DFT results

With r2SCAN on HSE06 geometries, we obtain for the In_Hf–Nb_Hf pair in monoclinic hafnium(IV) oxide (charge +1, spin 1/2, about C1 symmetry, nucleus: O with 2 Hf at 2.14 to 2.23 Å and 1 In at 2.21 Å, with the most spin) a quadrupole coupling eQVzz/h of ¹⁷O of -11.6 MHz and a net spin on the atom (in its Voronoi cell) of 0.709 electrons.